Crystal, Symmetry, System, Functional, Isomer shift at Ru nuclei with respect to a metallic Ru absorber [mm/s], Nuclear quadrupole coupling constant of ruthenium [mm/s], EFG tensor eigenvalue V_zz for Ru [×10²¹ V/m²], Quadrupole asymmetry parameter for ruthenium
tetragonal YRu2RhC, "P4/mmm, no. 123", Mössbauer signal from 99Ru nuclei, r2SCAN, -0.36, 0.42, 5.48, 0.25
orthorhombic WCoRuIr, "Pmmm, no. 47", Mössbauer signal from 99Ru nuclei, r2SCAN, -0.02, 0.30, 3.82, 0.06
Li2PbRuCl8, P-1, 99Ru Mössbauer spectrum, r2SCAN+rVV10, -0.40, 1.19, 15.4, 0.70
monoclinic La4RuAl, "C2/c, no. 15", Mössbauer signal from 99Ru nuclei, r2SCAN, 0.11, 0.76, 9.85, 0.74